Within DFT (LDA), N2 Nb1 Y1 (11-20) in P63/mmc, no. 194 (4.7 Å thick layer) (remark: doubtful: it includes the strain energy of another functional's geometry) is found to have a surface energy of 2.89 J/m².
Within hybrid DFT (HSE06), a substitutional Na impurity at the Pb site (site 1 of 4) in Pb4 Se5 Sn2 Te1 in P3m1, no. 156 (substitution level 1/12) (remark: doubtful: it includes the strain energy of another functional's geometry) is found to have a substitution energy of -0.65 eV.
Cu1 Ni1 in Pnma, no. 62 was studied in MEAM (force field), where its volume equals 11.3 Å³ per atom.
Se substituting for As in Al6N5As in R3 (1 in 4) was studied in hybrid DFT (HSE06), where its theoretical widest gap near the Fermi level equals 3.176 eV and its theoretical gap between filled and empty levels equals 0.000 eV.